| Formula | Space group | System | Functional | Remark | Result |
|---|---|---|---|---|---|
| La2STeH2 | P-3m1, trigonal | +3% uniaxial strain along [1-100] | DFT (PBEsol) | - | energy relative to the unstrained cell 6.500 meV/atom; uniaxial stress, positive in tension 3.510 GPa |
| Sr2Ag2PSb | P-6m2, hexagonal | +4.5% biaxial strain in the (10-10) plane, other dimensions held | HSE12s+SOC | - | energy relative to the unstrained cell 32.74 meV/atom; mean in-plane stress, positive in tension 3.980 GPa |
| C5H13N3O3 | P-1, triclinic | -1% biaxial strain in the (001) plane | r²SCAN+D3(BJ) | - | energy relative to the unstrained cell 0.294 meV/atom; mean in-plane stress, positive in tension -0.392 GPa |
| CaInAlSe4 | I-4, tetragonal | +2% biaxial strain in the (100) plane, other dimensions held | OFR2 | - | energy relative to the unstrained cell 3.321 meV/atom; mean in-plane stress, positive in tension 1.053 GPa |
| W3S2Se2Te2 | P3m1, trigonal | -3% biaxial strain in the (0001) plane, other dimensions held | rev-vdW-DF2 | - | energy relative to the unstrained cell 29.45 meV/atom; mean in-plane stress, positive in tension -7.599 GPa |
| Cd4Zn2S3Te3 | Cm, monoclinic | +0.5% biaxial strain in the (001) plane | r2SCAN meta-GGA | - | energy relative to the unstrained cell 0.311 meV/atom; mean in-plane stress, positive in tension 0.484 GPa |
| MgPbSSe | P-6m2, hexagonal | +1.6% biaxial strain in the (0001) plane, other dimensions held | SCAN | - | energy relative to the unstrained cell 4.867 meV/atom; mean in-plane stress, positive in tension 2.064 GPa |
| alpha-GeSe | Pnma, orthorhombic | +1.5% uniaxial strain along [010] | r²SCAN+rVV10 | - | energy relative to the unstrained cell 0.987 meV/atom; uniaxial stress, positive in tension 0.868 GPa |
| Ga2Al6N6AsP | Cm, monoclinic | +1% uniaxial strain along [100] | SOGGA | - | energy relative to the unstrained cell 0.952 meV/atom; uniaxial stress, positive in tension 2.440 GPa |
| Pt2Al | Pmma, orthorhombic | +3% biaxial strain in the (001) plane | MEAM (force field) | - | energy relative to the unstrained cell 27.75 meV/atom; mean in-plane stress, positive in tension 10.06 GPa |
| Rh3Zn2Sb | P-3m1, trigonal | -2.4% uniaxial strain along [11-20] | r2SCAN meta-GGA | doubtful: the k-mesh, or the interpolation on it, may be too coarse | energy relative to the unstrained cell -1.041 meV/atom; uniaxial stress, positive in tension -0.588 GPa |
| FePd2Se2 | Ibam | -0.8% uniaxial strain along [010] | r2SCAN meta-GGA | doubtful | energy relative to the unstrained cell 0.187 meV/atom; uniaxial stress, positive in tension -0.448 GPa |
| Cu2CdSnSeTe3 | Cm, monoclinic | -2% uniaxial strain along [100] | r2SCAN meta-GGA | - | energy relative to the unstrained cell 2.199 meV/atom; uniaxial stress, positive in tension -1.202 GPa |
| InAl4N2P3 | R3m, rhombohedral | +2% biaxial strain in the (0001) plane | r2SCAN meta-GGA | - | energy relative to the unstrained cell 9.094 meV/atom; mean in-plane stress, positive in tension 4.176 GPa |
| Zn4Hg3Se3Te4 | R3m | -1% biaxial strain in the (0001) plane | SevenNet-0 (machine-learned potential) | - | energy relative to the unstrained cell 1.141 meV/atom; mean in-plane stress, positive in tension -0.618 GPa |
| LaYSn2Sb2O12 | P31m, trigonal | +0.75% biaxial strain in the (0001) plane | r2SCAN meta-GGA | - | energy relative to the unstrained cell 1.290 meV/atom; mean in-plane stress, positive in tension 2.167 GPa |
| La2Ir4GeSi3 | P-4m2, tetragonal | -2.4% biaxial strain in the (001) plane | r2SCAN meta-GGA | - | energy relative to the unstrained cell 18.42 meV/atom; mean in-plane stress, positive in tension -6.912 GPa |
| MgTeMoO6 | P21212, orthorhombic | +3% biaxial strain in the (001) plane, other dimensions held | rev-vdW-DF2 | - | energy relative to the unstrained cell 14.22 meV/atom; mean in-plane stress, positive in tension 5.726 GPa |
| Cd3Zn2Te5 | Cm, monoclinic | -1.6% biaxial strain in the (100) plane | r2SCAN meta-GGA | - | energy relative to the unstrained cell 4.073 meV/atom; mean in-plane stress, positive in tension -1.174 GPa |
| FeCoPtNi | Pmmm, orthorhombic | +1% uniaxial strain along [010] | EAM (force field) | - | energy relative to the unstrained cell 0.265 meV/atom; uniaxial stress, positive in tension 0.733 GPa |
| WInO4 | P-3m1, trigonal | -1% biaxial strain in the (10-10) plane | r2SCAN meta-GGA | - | energy relative to the unstrained cell 1.050 meV/atom; mean in-plane stress, positive in tension -0.628 GPa |
| SiGe4C3 | I-42m, tetragonal | +4.5% biaxial strain in the (100) plane | r2SCAN meta-GGA | - | energy relative to the unstrained cell 46.49 meV/atom; mean in-plane stress, positive in tension 11.08 GPa |
| Cd5Zn2Se2Te5 | R3m | +2.4% uniaxial strain along [0001] | SevenNet-0 (machine-learned potential) | - | energy relative to the unstrained cell 2.589 meV/atom; uniaxial stress, positive in tension 1.081 GPa |
| La6AgAuO12 | C2/m, monoclinic | -1.5% biaxial strain in the (001) plane | r2SCAN meta-GGA | - | energy relative to the unstrained cell 5.959 meV/atom; mean in-plane stress, positive in tension -3.989 GPa |
| Zn2SSe | Cm, monoclinic | +1% uniaxial strain along [100], other dimensions held | Stillinger-Weber (force field) | - | energy relative to the unstrained cell 0.755 meV/atom; uniaxial stress, positive in tension 1.137 GPa |
| TaNb3As2P2 | Cm, monoclinic | +2.25% biaxial strain in the (001) plane | PET-OMat-S+D3(BJ) (machine-learned potential) | - | energy relative to the unstrained cell 14.53 meV/atom; mean in-plane stress, positive in tension 6.111 GPa |
| Cu7PtAu | Imm2, orthorhombic | +1.6% biaxial strain in the (100) plane | EAM (force field) | - | energy relative to the unstrained cell 3.008 meV/atom; mean in-plane stress, positive in tension 2.368 GPa |
| MnPdNiGa | I-4m2, tetragonal | +1% biaxial strain in the (001) plane | PET-OMat-S (machine-learned potential) | - | energy relative to the unstrained cell 0.646 meV/atom; mean in-plane stress, positive in tension 0.719 GPa |
| Cu9In2Ge | P4/mmm, tetragonal | -1% biaxial strain in the (110) plane | PET-OMAD-S (machine-learned potential) | - | energy relative to the unstrained cell 1.472 meV/atom; mean in-plane stress, positive in tension -1.799 GPa |
| CaSnO3 | R-3 | +1.5% shear strain between [1-100] and [11-20] | SevenNet-0 (machine-learned potential) | - | energy relative to the unstrained cell 0.525 meV/atom; shear stress 0.808 GPa |
| Ni3Cu7 | C2/m, monoclinic | +1% biaxial strain in the (010) plane | EAM (force field) | - | energy relative to the unstrained cell 0.997 meV/atom; mean in-plane stress, positive in tension 1.318 GPa |
| CdHgSSe | Ima2 | +3% biaxial strain in the (001) plane, other dimensions held | r2SCAN meta-GGA | - | energy relative to the unstrained cell 15.78 meV/atom; mean in-plane stress, positive in tension 3.027 GPa |